Computed values

When Sr3CaSO3 (Pm-3m) is calculated with DFT (r2SCAN) (remark: doubtful: the cell and its end members may not have kept one structure), the alloy formation enthalpy from the Pm-3m parent compounds Sr₃CaO₄ and Sr₃CaS₄ is 284.0 meV/atom.